Computed values

We ran optB88-vdW//rev-vdW-DF2 on SiH2I on the Si-terminated PtSi(011) surface (axes b < a < c) with a precoverage of 17.7 Pt per nm² (1.58 nm² of surface per periodic cell) (remark: the same calculation in rev-vdW-DF2 missed its lab check on clean surfaces; the surface itself rearranges; an adsorbed state may be short-lived) and found that its reaction energy to form it from the gases SiH4, HI and H2 is -2.35 eV and its adsorption energy relative to that on the clean surface (positive = destabilized) is -0.54 eV.
When Te-site Cl complexed with a Zn-site vacancy in zinc telluride (charge -1, C3v symmetry, local vibrational mode: the only one, mostly of atoms other than the defect's Cl, in a phonon gap) is calculated with RPBE at r²SCAN's lattice (remark: its lab check passed, but had no case like this), the harmonic vibrational frequency (64-site supercell, single k-point) is 150 cm^-1.
When a C atom (in CH3In; bonded to 3 H and In) of reacted InMe3 (split into CH3In (on Pd) and 2 × CH3 (on Pd)) on bare (111)-oriented palladium surface (at a coverage of 0.95/nm²) is calculated with r²SCAN ΔSCF on r²SCAN+rVV10 geometries (remark: not checked against measurements; other products may be lower; a charge-transfer final state, so the main line may lie higher), the EB(C 1s) + Φ(adsorbate-free surface) − EB(C 1s, C bonded to 3 H and In in gas-phase InMe3) is -0.50 eV and the final-state (screening) part of the C 1s shift (relative to C bonded to 3 H and In in gaseous InMe3, after adding the adsorbate-free surface's work function) is -2.13 eV.
When the gas-phase dissociative ionization e⁻ + B(NMe2) → B + NMe2⁺ (rearranged) + 2 e⁻ is calculated with PBE0-D3(BJ)//ωB97X-D3(BJ) (remark: not checked against measurements), the thermochemical threshold at 0 K is 10.99 eV.
We ran r²SCAN+rVV10//rev-vdW-DF2 on the reaction Ir(acac)(CO)2* → Ir(acac)(CO)* + CO* on Ir(211) precovered with 6.6 CH3 per nm² (1.82 nm² cell, acac: acetylacetonate) (remark: the same calculation in rev-vdW-DF2 missed its lab check on clean surfaces' barriers) and found that its activation energy from the adsorbed reactant is 0.06 eV, its apparent activation energy relative to the gas-phase reactant is -2.13 eV and its TS energy shift, covered minus clean surface, gas-referenced is 2.97 eV.
We ran HSE06 on r²SCAN geometries on phosphorus on the antimony sublattice at the Ga-core 30° Shockley partial dislocation in cubic gallium antimonide (space group F-43m, #216) (Burgers vector 1/6⟨112⟩, line along ⟨110⟩, glide plane (111), core structure: glide set, with its core atoms paired along the line, one defect per 17.3 Å of line) (remark: not checked against measurements; an electronic state is unsure) and found that its equilibrium charge state q at the dislocation core for EF = E_VBM + Eg/2 is 0.00 e and its stable q (bulk site, EF − EV = Eg/2) is 0.00 e.
When diffusion of the O vacancy along the (01-12) twin boundary in corundum Al2O3 (charge state 0) is calculated with HSE06 (remark: the same calculation in r2SCAN missed its lab check; not relaxed in its magnetic state), the migration energy barrier in the [01-1-1] direction is 3.54 eV, the migration barrier along the easiest direction, referenced to bulk is -1.22 eV and the migration barrier in the easiest direction minus the bulk's, plus the segregation energy is -1.35 eV.
When the band of the Hf-O stretch of O bonded to Hf and Mo (mixed with the skeletal bend at Mo bonded to five O; the lower in wavenumber of 2 such; 3 modes per cell) at the reacting site after the step O-MoO2Cl* + H2O → O-MoO2(OH)* + HCl (earlier: MoO2Cl2 binds at O-H and loses Cl as HCl) on hydroxylated monoclinic HfO2(-111), with 2.3 terminal OH and 2.3 bridging OH per nm² (1.3 nm² cell) is calculated with GGA-PBEsol (remark: the product may have lower forms), the bond length averaged over the stretching bonds is 2.209 Å.
We ran PBEsol on HSE06 geometries on an N vacancy (charge 0; spin moment 1 μB; 1.2 Å into the amorphous Si3N4 from the interface; nearest its centre are Si at 1.6 Å, Si at 1.8 Å and Si at 2.2 Å) in a stack of Si3N4 layer on the (111) surface of silicon (remark: atoms' shifts narrowly missed their lab check; one small model of the interface) and found that its Si 2p ΔBE due to the defect (initial state, single atom, r = 3.5 Å from the defect centre) is 0.08 eV, its N 1s ΔBE due to the defect (initial state, single atom, r = 3.5 Å from the defect centre) is 0.03 eV, its Si 2p ΔBE due to the defect (initial state, single atom, r = 3.7 Å from the defect centre) is -0.08 eV, its defect-induced N 1s XPS binding energy shift in the initial-state approximation for the one atom of the lower-valued of 2 types located 3.7 Å from the center of the defect is 0.02 eV and its initial-state N 1s core-level shift (CLS) in binding energy due to the defect for a single atom at 3.7 Å from its centre (higher in value of 2 inequivalent sites there) is 0.10 eV.
We ran r²SCAN+rVV10 on cubic (B1) Al0.75Sc0.25N with 4.17% cation-site Si and 4.17% anion-site C substitution (cell and ions relaxed to zero stress, single Al34Sc12Si2C2N46 SQS cell) and found that its effective coordination of Al atoms is 5.8, its mean bond length at Al sites is 2.054 Å, its effective coordination of Sc atoms is 5.9, its mean bond length at Sc sites is 2.161 Å, its effective coordination of Si atoms is 5.0 and its mean bond length at Si sites is 1.925 Å.
We ran PBEsol on r²SCAN+rVV10 geometries on a freestanding GeO2 thin film with (100) surfaces and 6 cation layers derived from the orthorhombic α-PbO2-type structure (Pbcn) (Miller indices referred to a 4.3 × 5.3 × 4.8 Å cell, 3 H2O adsorbed per 25 Å² surface cell on each side) (remark: not checked against measurements; some molecules are loosely bound and turn easily; sensitive to the arrangement of H) and found that its absolute difference in E_vac between the top and bottom surfaces is 0.09 eV.
We ran GGA-PBEsol on Sn at the Σ5 (310)[001] symmetric tilt grain boundary in bcc W (1.26 solute atoms per nm²) (remark: the same calculation in r2SCAN missed its lab check) and found that its most negative segregation energy among the sites, from the most stable site in bulk W (negative = attractive) is -1.02 eV.
We ran r²SCAN-D4//rev-vdW-DF2 on solid Tl(C12H28NP2S2) (C12H28NP2S2 has SMILES CC(C)P(=S)(N=P([S-])(C(C)C)C(C)C)C(C)C) (crystal of discrete molecules packed in P-1, 2 f.u. in the primitive cell) (remark: the same calculation in rev-vdW-DF2 missed its lab check on differences between like compounds) and found that its static sublimation energy without vibrational contributions is 139.3 kJ/mol, its subl. enthalpy (298 K) is 135.9 kJ/mol and its D4 contribution to ΔE_sub (static) is 83.2 kJ/mol.
When a surface Ti atom (bonded to 5 N, and to N of the adsorbate; 0.2 Å above the adsorbate-free surface's top heavy atom) beside the adsorbed product of the step Zr(NMe2)4 → Zr(NMe2)3* + NMe2* on bare TiN(100) surface (at a coverage of 0.86/nm²) is calculated with r²SCAN ΔSCF on r²SCAN+rVV10 geometries (remark: its lab check passed, but had no case like this; the program warned about the relaxation's electronic state; the product may have lower forms), the EB(Ti 2p3/2) − EB(substrate Ti 2p3/2) is 0.51 eV, the Ti 2p3/2 initial-state shift vs. the substrate line is 0.50 eV and the final-state relaxation term in BE(Ti 2p3/2) − BE(substrate Ti 2p3/2) is 0.01 eV.
We ran r²SCAN on Si-site Ti complexed with a N-site vacancy in beta-silicon nitride (space group P6_3/m, #176) (3-coordinate N site, mean N–Si bond length 1.73 Å, spin-only moments 1 μB (charge 0) and 0 μB (charge -1)) (remark: this method missed its lab check) and found that its (-/0) CTL above the VBM is 2.27 eV and its (-/0) CTL below the CBM is 2.71 eV.
We ran HSE06-D3(BJ)//r²SCAN+rVV10 on the reaction Mn* + WF6(g) → [1 W in Mn's place, with 4 F adsorbed]* + MnF2(g) at a top Mn atom (originally bonded to 5 O) on bare MnO(100) surface (simulation cell with a 1.35 nm² cross-section parallel to the surface) (remark: not checked against measurements; the new atom lies far from the old one's site) and found that its ΔE of the conversion reaction is -1.26 eV.
We ran ωB97M-V/SMD//B3LYP-D4 on the first transition state in the aqueous cleavage of the Si-N bond of Si(NH2)2(OH)-NHSiH3 (a cluster model of silicon nitride) by HF2⁻ (2 further explicit waters, etchant at 1 mol/L, associative path; at this point: Si-F forms) and found that its Wiberg bond index of the Si–N bond to the leaving group is 0.81, its IAO partial charge of the central Si is 1.81 e, its IAO atomic charge on the departing N atom is -1.18 e and its Wiberg bond order of the Si–F bond being formed is 0.17.
We ran RPBE on rescaled rev-vdW-DF2 geometries on P diffusion into the Si-terminated hexagonal MoSi2(10-11) surface (1.4 phosphorus atoms nm⁻², surface to subsurface (depth ≤ 2.15 Å), most stable site in each region) (remark: not checked against measurements; the saddle leads to a state with a displaced host atom) and found that its zero-point-exclusive overall barrier height is 4.50 eV.
We ran rev-vdW-DF2 on an ordered monolayer of the thiol C6H6S (R-SH → RS* + H*, R = phenyl, H* on a surface anion) on bare MgO(100) surface (3.25 molecules/nm², 2 per cell) (remark: this kind of calculation missed its lab check; such changes were mostly too negative; protons moved, so the layer isn't quite the equation's product) and found that its work function change upon coating (vacuum level shift, no band bending) is 0.54 eV.
We ran PBEsol on rescaled r²SCAN geometries on a freestanding NW (wire axis ∥ [010], D = 0.47 nm) of orthorhombic palladium monosilicide (space group Pnma, #62) (4 atoms/cell, cell formula Pd2Si2) (remark: not checked against measurements) and found that its energy ΔE above the bulk crystalline phase (T = 0 K) is 1.467 eV per atom and its excess energy normalized by the nominal surface area at 0 K is 1.88 J m-2.
We ran binary-encounter-Bethe (BEB) theory on G0W0 levels//ωB97X-D3(BJ) on gaseous BBr3(thf) (name: tribromo(tetrahydrofuran)boron) (remark: this method missed its lab check) and found that its peak total electron-impact ionisation cross-section is 27.4 Å².
When an extra Ir atom in amorphous La2Si2O7 (mean over cells' lowest sites) is calculated with PBEsol on r²SCAN geometries (remark: not checked against measurements; a learned potential made the glass), the (2+/3+) CTL above the VBM is 1.09 eV, the (+/2+) CTL above the VBM is 1.53 eV and the (-/+) CTL above the VBM is 2.49 eV.
When the nearest metal to an H on metal at an O vacancy holding two H (charge +2) in a-InZnO (In:Zn = 2:1) is calculated with LAK ΔSCF on r²SCAN geometries (remark: not checked against measurements; a learned potential made the glass; some sites include a lasting rearrangement of the glass), the site-to-site variation (1σ) in the In 3d core-level shift across the 6 sites where the atom in question is In is 0.25 eV.
We ran r²SCAN on K in an interstitial position in wurtzite beryllium oxide (space group P6_3mc, #186) (remark: may be far off, from a poor partition) and found that its Bader charge of the K atom in charge state +1 is 0.72 e and its Bader charge of the K atom in charge state 0 is 0.71 e.